Compound; Case; Method; Remark; Result
InGaZnO₄ in the amorphous phase; "In atom (with a share of the trapped electrons; neighbours O at 2.20, 2.26, 2.30 and 2.33 Å; nearest metal Zn at 2.67 Å; 1.78 Å from the defect) at an O vacancy holding one H (charge -1; as H on metal; the missing O was bonded to 1 In, 1 Ga and 1 Zn; nearest metals In at 1.8 Å, Zn at 1.9 Å, Ga at 2.1 Å, In at 2.7 Å and In at 3.5 Å)"; LAK on r2SCAN geometries; "such values missed their lab check, which had only other elements; a learned potential made the glass; it may ionize in a larger cell; metals trap two of the electrons, and in HSE06 such forms are almost never as stable as charge +1"; "quadrupole coupling constant C_Q of ¹¹⁵In -303 MHz; EFG asymmetry parameter η 0.29"
amorphous In-Ga-Zn-O (In:Ga:Zn = 3:1:2); In atom (bonded to 6 O at 2.13 to 2.33 Å), defect-free, quenched sample 1; LAK on r2SCAN geometries; "such values missed their lab check, which had only other elements; a learned potential made the glass"; quadrupole coupling constant C_Q of ¹¹⁵In -191 MHz
In₂O₃ in the amorphous phase; "In atom (bonded to 6 O; 3.60 Å from the defect) at interstitial H (charge -1; as H on metal; nearest metals In at 1.8 Å, In at 1.9 Å, In at 3.2 Å, In at 3.3 Å and In at 3.4 Å)"; LAK on r2SCAN geometries; "such values missed their lab check, which had only other elements; a learned potential made the glass; usually not the lowest form at this charge; includes a lasting rearrangement of the glass"; quadrupole coupling constant C_Q of ¹¹⁵In -249 MHz
amorphous In-Ga-Zn-O (In:Ga:Zn = 10:1:1); In atom (bonded to 5 O at 2.07 to 2.18 Å), defect-free, quenched sample 2; HSE06 on r2SCAN geometries; "such values missed their lab check, which had only other elements; a learned potential made the glass"; quadrupole coupling constant C_Q of ¹¹⁵In -140 MHz